Simulation summary

When B4As3P in P63mc is calculated with WC (remark: doubtful: it includes the strain energy of another functional's geometry), the ΔE<sub>mix</sub> vs. P63mc BP and P63mc BAs is 5.615 meV per atom.